First-principles data

Li2PbSnS2Se2 (C2)
functional: MN15
calculated largest spacing between adjacent energy levels near the Fermi level: 3.969 eV
calculated gap between the highest occupied and lowest unoccupied levels: 3.969 eV

tetragonal La2Mg3Ba(101) surface (P4/mmm, tetragonal), 11.4 Å thick film
functional: HSE
calculated energy gap: 0.0 eV